Simulation summary

Formula	System	Method	Remark	Result
a-GaZnO (Ga:Zn = 1:2)	O atom (bonded to 4 Zn; 2.80 Å from the defect) at an O vacancy holding one H (charge -1; as H on metal; the missing O was bonded to 1 Ga and 3 Zn; nearest metals Zn at 1.7 Å, Ga at 1.9 Å, Zn at 1.9 Å, Zn at 2.0 Å and Zn at 3.5 Å)	HSE06 on r2SCAN geometries	such values missed their lab check; a learned potential made the glass; it may ionize in a larger cell; metals trap two of the electrons, and in HSE06 such forms are almost never as stable as charge +1	quadrupole coupling C_Q of ¹⁷O -1.98 MHz
amorphous In-Ga-Zn oxide (In:Ga:Zn = 3:2:1)	O atom (bonded to 3 In at 2.11 to 2.20 Å), defect-free, quenched sample 8	LAK on r2SCAN geometries	such values missed their lab check; a learned potential made the glass	quadrupole coupling C_Q of ¹⁷O 5.08 MHz
a-GaZnO (Ga:Zn = 1:5)	O atom (bonded to 1 Ga and 3 Zn at 1.89 to 2.23 Å), quenched structure 3, no defects	r2SCAN with semicore states	such values missed their lab check; a learned potential made the glass	quadrupole coupling C_Q of ¹⁷O 2.67 MHz
a-GaZnO (Ga:Zn = 5:1)	O atom (bonded to 3 Ga at 1.86 to 1.89 Å), quenched structure 3, no defects	r2SCAN with semicore states	such values missed their lab check; a learned potential made the glass	quadrupole coupling C_Q of ¹⁷O 5.91 MHz
amorphous In-Ga-Zn-O (In:Ga:Zn = 3:1:1)	O atom (bonded to 4 In; 2.97 Å from the defect) at interstitial H (charge -1; as a hydroxyl; nearest metals Zn at 2.5 Å, In at 2.6 Å, In at 2.6 Å, Ga at 2.6 Å and In at 2.9 Å)	r2SCAN	such values missed their lab check; a learned potential made the glass; metals trap two of the electrons, and in HSE06 such forms are almost never as stable as charge +1; includes a lasting rearrangement of the glass	quadrupole coupling C_Q of ¹⁷O 2.36 MHz; field-gradient asymmetry η 0.77
amorphous In-Ga oxide (In:Ga = 2:1)	O atom (bonded to 3 In and 1 Ga; 3.48 Å from the defect) at interstitial H (charge -1; as H on metal; nearest metals In at 1.8 Å, In at 2.0 Å, Ga at 2.7 Å, In at 3.5 Å and In at 3.6 Å)	r2SCAN	such values missed their lab check; a learned potential made the glass; usually not the lowest form at this charge; includes a lasting rearrangement of the glass	quadrupole coupling C_Q of ¹⁷O 3.03 MHz; field-gradient asymmetry η 0.67
a-GaZnO (Ga:Zn = 1:1)	O atom (bonded to 2 Ga and 1 Zn; 3.31 Å from the defect) at interstitial H (charge -1; as a hydroxyl; nearest metals Zn at 2.4 Å, Zn at 2.5 Å, Ga at 2.6 Å, Ga at 2.8 Å and Zn at 3.0 Å)	LAK on r2SCAN geometries	such values missed their lab check; a learned potential made the glass; metals trap two of the electrons; includes a lasting rearrangement of the glass	quadrupole coupling C_Q of ¹⁷O 4.56 MHz
a-InZnO (In:Zn = 1:1)	O atom (bonded to 2 In and 2 Zn; 3.87 Å from the defect) at an O vacancy with one H 3.4 Å away (charge -1; as H on metal; the missing O was bonded to 3 In and 1 Zn; the metals nearest to the vacant site are Zn at 1.6 Å, In at 1.9 Å, In at 1.9 Å, In at 2.8 Å and In at 3.4 Å)	LAK on r2SCAN geometries	such values missed their lab check; a learned potential made the glass; it may ionize in a larger cell; metals trap two of the electrons, and in HSE06 such forms are almost never as stable as charge +1	quadrupole coupling C_Q of ¹⁷O 3.70 MHz
amorphous In-Ga-Zn-O (In:Ga:Zn = 2:1:3)	O atom (bonded to 1 Ga and 2 Zn; 2.83 Å from the defect) at an O vacancy holding one H (charge -1; as H on metal; the missing O was bonded to 1 Ga and 3 Zn; nearest metals Ga at 1.8 Å, Zn at 1.9 Å, Zn at 2.5 Å, Zn at 2.9 Å and Zn at 3.3 Å)	LAK on r2SCAN geometries	such values missed their lab check; a learned potential made the glass; it may ionize in a larger cell; metals trap two of the electrons, and in HSE06 such forms are almost never as stable as charge +1	quadrupole coupling C_Q of ¹⁷O 3.54 MHz
a-InZnO (In:Zn = 2:1)	O atom (bonded to 3 In and 1 Zn; 2.95 Å from the defect) at an O vacancy with one H 2.7 Å away (charge -1; as H on metal; the missing O was bonded to 3 In and 1 Zn; the metals nearest to the vacant site are In at 1.5 Å, In at 2.1 Å, Zn at 2.2 Å, In at 2.4 Å and In at 3.7 Å)	r2SCAN	such values missed their lab check; a learned potential made the glass; it may ionize in a larger cell; metals trap two of the electrons, and in HSE06 such forms are almost never as stable as charge +1	quadrupole coupling C_Q of ¹⁷O 2.50 MHz; field-gradient asymmetry η 0.47
a-InGaO (In:Ga = 1:1)	O atom (bonded to 3 Ga; to 1 In and 3 Ga without the defect; 1.82 Å from the defect) at an O vacancy (charge +2; the missing O was bonded to 2 In and 2 Ga; nearest metals Ga at 2.0 Å, Ga at 2.1 Å, In at 2.4 Å, In at 2.5 Å and Ga at 3.2 Å)	HSE06 on r2SCAN geometries	such values missed their lab check; a learned potential made the glass	quadrupole coupling C_Q of ¹⁷O -5.34 MHz
a-GaZnO (Ga:Zn = 2:1)	O atom (bonded to 2 Ga and 2 Zn; 3.15 Å from the defect) at interstitial H (charge +1; as a hydroxyl; nearest metals Zn at 2.4 Å, Ga at 2.5 Å, Ga at 2.8 Å, Ga at 2.8 Å and Ga at 2.9 Å)	HSE06 on r2SCAN geometries	such values missed their lab check; a learned potential made the glass; includes a lasting rearrangement of the glass; the sign means little, as η is near 1	quadrupole coupling C_Q of ¹⁷O 4.16 MHz
amorphous In-Ga-Zn-O (In:Ga:Zn = 2:3:1)	O atom (bonded to 3 In; 3.32 Å from the defect) at interstitial H (charge -1; as H on metal; nearest metals In at 1.9 Å, In at 1.9 Å, In at 2.8 Å, Ga at 3.0 Å and Ga at 3.1 Å)	LAK on r2SCAN geometries	such values missed their lab check; a learned potential made the glass; usually not the lowest form at this charge; includes a lasting rearrangement of the glass	quadrupole coupling C_Q of ¹⁷O 4.54 MHz
a-InZnO (In:Zn = 5:1)	O atom (bonded to 4 In at 2.15 to 2.22 Å), quenched structure 5, no defects	LAK on r2SCAN geometries	such values missed their lab check; a learned potential made the glass	quadrupole coupling C_Q of ¹⁷O -2.59 MHz
amorphous InGaZnO$_4$ quenched at 3 K/ps	O atom (bonded to 4 In; 2.98 Å from the defect) at an O vacancy holding one H (charge -1; as H on metal; the missing O was bonded to 2 In and 1 Zn; nearest metals In at 1.8 Å, In at 1.9 Å, Zn at 2.2 Å, Ga at 3.3 Å and Zn at 3.5 Å)	LAK on r2SCAN geometries	such values missed their lab check; a learned potential made the glass; it may ionize in a larger cell; metals trap two of the electrons, and in HSE06 such forms are almost never as stable as charge +1	quadrupole coupling C_Q of ¹⁷O 2.82 MHz
amorphous In-Ga-Zn oxide (In:Ga:Zn = 1:4:1)	O atom (bonded to 1 In and 2 Ga; 3.28 Å from the defect) at an O vacancy (charge +2; the missing O was bonded to 1 Ga and 2 Zn; nearest metals Ga at 2.2 Å, Zn at 2.4 Å, Zn at 2.6 Å, Ga at 3.2 Å and Ga at 3.5 Å)	LAK on r2SCAN geometries	such values missed their lab check; a learned potential made the glass; includes a lasting rearrangement of the glass	quadrupole coupling C_Q of ¹⁷O 5.51 MHz
a-InGaO (In:Ga = 1:5)	O atom (bonded to 2 In and 1 Ga at 1.82 to 2.08 Å), quenched structure 5, no defects	r2SCAN with semicore states	such values missed their lab check; a learned potential made the glass	quadrupole coupling C_Q of ¹⁷O 4.78 MHz
a-InGaO (In:Ga = 1:2)	O atom (bonded to 3 Ga; 3.23 Å from the defect) at interstitial H (charge +1; as a hydroxyl; nearest metals Ga at 2.6 Å, Ga at 2.6 Å, Ga at 2.7 Å, Ga at 3.1 Å and In at 3.3 Å)	r2SCAN	such values missed their lab check; a learned potential made the glass; includes a lasting rearrangement of the glass	quadrupole coupling C_Q of ¹⁷O 5.27 MHz; field-gradient asymmetry η 0.18
amorphous In-Ga-Zn-O (In:Ga:Zn = 1:3:2)	O atom (bonded to 1 Ga and 2 Zn; 3.14 Å from the defect) at an O vacancy holding one H (charge +1; as H on metal; the missing O was bonded to 2 Ga and 1 Zn; nearest metals Ga at 1.8 Å, Zn at 2.0 Å, Ga at 2.8 Å, Zn at 3.3 Å and Ga at 3.5 Å)	r2SCAN	such values missed their lab check; a learned potential made the glass; includes a lasting rearrangement of the glass; the sign means little, as η is near 1	quadrupole coupling C_Q of ¹⁷O 3.60 MHz; field-gradient asymmetry η 0.95
amorphous In-Ga-Zn-O (In:Ga:Zn = 1:1:2)	O atom (bonded to 4 Zn; 2.97 Å from the defect) at an O vacancy holding two H (charge +2; as one H on metal and a hydroxyl; the missing O was bonded to 1 In, 1 Ga and 2 Zn; nearest metals Zn at 2.0 Å, Zn at 2.0 Å, In at 2.2 Å, Ga at 2.4 Å and Zn at 3.4 Å)	r2SCAN	such values missed their lab check; a learned potential made the glass	quadrupole coupling C_Q of ¹⁷O -0.87 MHz; field-gradient asymmetry η 0.32
amorphous In-Ga-Zn-O (In:Ga:Zn = 4:1:1)	O atom (neighbours Ga at 1.83 Å (which has 4 O), Zn at 1.95 Å (4 O), In at 2.08 Å (6 O); 1.52 Å from the defect) at an O vacancy (charge +2; the missing O was bonded to 2 In and 1 Ga; nearest metals Ga at 2.2 Å, In at 2.3 Å, In at 2.4 Å, Zn at 3.0 Å and In at 3.0 Å)	HSE06 on r2SCAN geometries	such values missed their lab check; a learned potential made the glass; includes a lasting rearrangement of the glass	quadrupole coupling C_Q of ¹⁷O 4.91 MHz; field-gradient asymmetry η 0.35
amorphous In-Zn oxide (In:Zn = 1:5)	O atom (bonded to 1 In and 3 Zn; 3.64 Å from the defect) at an O vacancy (charge +2; the missing O was bonded to 4 Zn; nearest metals Zn at 2.1 Å, Zn at 2.4 Å, Zn at 2.5 Å, Zn at 3.1 Å and Zn at 3.2 Å)	r2SCAN	such values missed their lab check; a learned potential made the glass; includes a lasting rearrangement of the glass	quadrupole coupling C_Q of ¹⁷O -2.47 MHz; field-gradient asymmetry η 0.28
amorphous In-Ga-Zn-O (In:Ga:Zn = 1:2:1)	O atom (bonded to 3 In and 1 Ga at 1.84 to 2.34 Å), quenched structure 6, no defects	r2SCAN with semicore states	such values missed their lab check; a learned potential made the glass	quadrupole coupling C_Q of ¹⁷O 3.05 MHz
amorphous In-Ga-Zn oxide (In:Ga:Zn = 1:3:6)	O atom (bonded to 2 Ga and 1 Zn; 3.04 Å from the defect) at an O vacancy (charge 0; the missing O was bonded to 1 Ga and 3 Zn; nearest metals Ga at 1.6 Å, Zn at 1.6 Å, Zn at 2.1 Å, Zn at 2.4 Å and Ga at 3.4 Å)	HSE06 on r2SCAN geometries	such values missed their lab check; a learned potential made the glass	quadrupole coupling C_Q of ¹⁷O 5.41 MHz
a-InGaO (In:Ga = 3:1)	O atom (bonded to 2 In and 2 Ga; 3.18 Å from the defect) at interstitial H (charge +1; as a hydroxyl; nearest metals Ga at 2.4 Å, In at 2.6 Å, In at 2.7 Å, In at 3.4 Å and In at 3.6 Å)	r2SCAN	such values missed their lab check; a learned potential made the glass	quadrupole coupling C_Q of ¹⁷O -3.36 MHz; field-gradient asymmetry η 0.76